compound & space group & system & method & remark & result \\
\hline
interstitial H near the interface of amorphous Y2O3 on amorphous SiO2 & - & 5.6 Å into the amorphous Y2O3 from interface 2, bonded to 1 O + 1 Y at charge +1, bonded to 4 Y at charge -2 & HISS & one site in one model; a metastable level in HSE06; the H stays a proton, with its electrons on the stack's own atoms; its depth differs with its charge; the same calculation in HSE06 missed its lab check & (0/-1) charge transition level above the VBM of amorphous Y2O3 2.27 eV \\
single In atom adsorbed on the H-passivated Ge(100)-2×1 surface with one H per dimer atom & - & - & r2SCAN+rVV10 & may depend on the cell and k-mesh & d_min(adatom–H) at the saddle point of the lowest-energy hopping path 2.77 Å; Δz from the clean surface's topmost atom, at the saddle point of the hop with the lowest activation energy -0.95 Å; q_Bader at the saddle point of the easiest hop 0.53 e; absolute Hirshfeld spin moment of the adatom at the saddle point of the easiest hop 0.00 Bohr magnetons \\
V_O near an interface of HfO2/SiO2/Si(110) & - & 0.5 Å into the amorphous SiO2 from interface 1, the upper (110) face of Si against SiO2, total charge 0, reaction: Si-Si + H2O → Si-OH + H-Si & RPBE & one path at one site in one model; more than one step, with one saddle converged; not checked against measurements & relative energy of the transition state (zero: separated neutral site and H2O gas molecule) 3.48 eV \\
V/1H-MoTe2 monolayer with one upper-face Te monovacancy (one V atom, no substrate) & - & - & HSE06+rVV10 on r2SCAN+rVV10 geometries & the same calculation in r2SCAN+rVV10 missed its lab check; the top is a crossing of two electronic states & relative energy of the permeation transition state (reference: isolated atom) -2.33 eV; E_TS for penetration vs. adatom on the pristine sheet -0.68 eV \\
HfZrO4 & Pc, No. 7 & carbon replacing oxygen adjacent to nitrogen replacing oxygen (CO–NO), polar orthorhombic phase, Hf and Zr in alternate (001) planes, charge 0, spin 1/2, on the O site with 2 Hf and 2 Zr at a mean 2.19 Å and the O site with 2 Hf and 2 Zr at a mean 2.19 Å, about C1 symmetry, nucleus: Zr with 6 O at 2.01 to 2.77 Å, 1 N at 2.17 Å and 1 C at 2.20 Å, 2.2 Å from the atom with the most spin & DD-PBE0 on HSE06 geometries & the isotropic part is numerically unsure by about 3 MHz; the isotropic part lacks core polarization & isotropic component of the ⁹¹Zr hyperfine tensor 8.56 MHz \\
F adatom on Si-terminated TaSi2(10-12) at an F precoverage of 19.6 nm⁻² & - & surface cell area 1.53 nm² & r2SCAN+rVV10//rev-vdW-DF2 & the same calculation in rev-vdW-DF2 missed its lab check on clean surfaces; the surface itself rearranges; the layer rearranges into a lower form than its reference; the layer has a lower arrangement that the search missed; may include a further rebuilding of the surface & surface binding energy of the adsorbate, E_b (negative if bound) -5.20 eV; adsorption energy difference from the bare surface (positive if weaker) -0.27 eV \\
amorphous InGaZnO4 surface with 6.9 OH groups per nm² & - & band of the Ga-O stretch of O bonded to Ga and Si (one mode per cell) at the reacting site before the step O-SiH2(NEt2)* + H2O → O-SiH2(OH)* + HNEt2 (earlier: SiH2(NEt2)2 binds at O-H and loses NEt2 as HNEt2), cell area 1.2 nm² & DFT (PBEsol) & one small patch, and a learned potential made the glass & average interatomic distance in the bonds that stretch 1.809 Å \\
[Ga(C3H4N2)3(H2O)3]³⁺ dissolved in water & - & octahedral, singlet, ligand bound by 3 ring N, protonated at ring N ×3; ligand, in any protonation state: imidazole & B3LYP-D4/C-PCM with no outer waters & - & bond distance between the gallium centre and the N donor in the ligand ring 2.006 Å; length of the Ga–O(aqua) bond 2.080 Å \\